DFT results

| formula | system | theory | remark | result |
|---|---|---|---|---|
| GaAs (space group F-43m) doped with 8.1×10²⁰ cm⁻³ Se occupying 3.7% of the As sublattice | neutral dopants in a periodic supercell, undoped r2SCAN lattice parameters, without SOC | LAK on r2SCAN geometries | not checked against measurements; the Fermi level is uncertain; the sampled k-points may miss some valleys | penetration of the Fermi level into the conduction band 0.713 eV |
| β-Ga2O3 (C2/m) with Hf on 8.33% of the Ga sites (3.2×10²¹ cm⁻³) | periodic array of neutral dopants, site beside 6 O, at the undoped r2SCAN lattice, no spin-orbit coupling | r²SCAN | not checked against measurements | E_F − E_C (undoped host with the same number of electrons in jellium) 1.909 eV |
| R3m InGaZnO4 with 25% of the Zn atoms replaced by Si (3.1×10²¹ cm⁻³) | crystalline, separate Ga and Zn layers, periodic dopants (q = 0), undoped r2SCAN cell, w/o SOC | TASK on r2SCAN geometries | not checked against measurements; the Fermi level is uncertain | penetration of the Fermi level into the conduction band 2.495 eV |
| β-Ga2O3 (C2/m) with 4.17% Ti occupancy of the Ga sublattice (N_Ti = 1.6×10²¹ cm⁻³) | neutral dopants periodically arranged on C_s sites with 6-fold oxygen coordination, undoped lattice constants from r2SCAN, SOC omitted | r²SCAN | not checked against measurements; dopant states pin the Fermi level, so the carrier count is an estimate | Fermi energy referenced to the CBM (RBA, dopant-free host, same electron density) 0.275 eV; electronic density of states at E_F from the undoped band structure, rigidly filled with the same number of conduction electrons 5.6e+20 per eV per cm³ |
| chlorine-doped In2O3 (Ia-3) containing 9.5×10²⁰ cm⁻³ of substitutional Cl_O (2.08% of that sublattice) | neutral dopants in a periodic supercell, undoped r2SCAN lattice parameters, without SOC | TASK on r2SCAN geometries | not checked against measurements | E_F − E_C (undoped host with the same number of electrons in jellium) 1.119 eV |
| germanium (space group Fd-3m) substitutionally doped with arsenic to 8.1×10²⁰ atoms/cm³ (1.85 atomic percent) | regularly spaced neutral dopants, constrained to the pristine r2SCAN cell, no SO coupling, CBM assigned to the L point | TASK on r2SCAN geometries | not checked against measurements; the Fermi level is uncertain; the sampled k-points may miss some valleys | penetration of the Fermi level into the conduction band 0.479 eV |
| SiGe (space group F-43m) doped with 8.7×10²⁰ cm⁻³ Bi occupying 3.7% of the Si sublattice | ordered alloy, neutral dopants in a periodic supercell, undoped r2SCAN lattice parameters, without SOC | r²SCAN | not checked against measurements; the Fermi level is uncertain | penetration of the Fermi level into the conduction band 0.265 eV |
| GaAs (F-43m) with Te on 6.25% of the As sites (1.4×10²¹ cm⁻³) | periodic array of neutral dopants, at the undoped r2SCAN lattice, no spin-orbit coupling | TASK on r2SCAN geometries | not checked against measurements | Fermi energy referenced to the CBM (RBA, dopant-free host, same electron density) 0.816 eV; electronic density of states at E_F from the undoped band structure, rigidly filled with the same number of conduction electrons 6.2e+21 per eV per cm³ |
| 3C-SiC (F-43m) with As on 6.25% of the Si sites (3.0×10²¹ cm⁻³) | periodic array of neutral dopants, at the undoped r2SCAN lattice, no spin-orbit coupling | HSE06 on r2SCAN geometries | not checked against measurements | penetration of the Fermi level into the conduction band 0.981 eV |
| 3C-SiC (F-43m) with Sb on 1.56% of the C sites (7.6×10²⁰ cm⁻³) | periodic array of neutral dopants, at the undoped r2SCAN lattice, no spin-orbit coupling | TASK on r2SCAN geometries | not checked against measurements | E_F − E_C (undoped host with the same number of electrons in jellium) 0.451 eV |
| hexagonal ZnO (P63mc) with La substituting for 6.25% of the Zn atoms (2.6×10²¹ cm⁻³) | neutral dopants in a periodic supercell, undoped r2SCAN lattice parameters, without SOC | r²SCAN | not checked against measurements | E_F − E_C (undoped host with the same number of electrons in jellium) 1.785 eV |
| R3m InGaZnO4 with 11.1% of the Ga atoms replaced by Ce (1.4×10²¹ cm⁻³) | crystalline, separate Ga and Zn layers, periodic dopants (q = 0), undoped r2SCAN cell, w/o SOC | TASK on r2SCAN geometries | not checked against measurements; dopant states pin the Fermi level, so the carrier count is an estimate | Fermi energy referenced to the CBM (RBA, dopant-free host, same electron density) 0.491 eV; electronic density of states at E_F from the undoped band structure, rigidly filled with the same number of conduction electrons 8.8e+20 per eV per cm³ |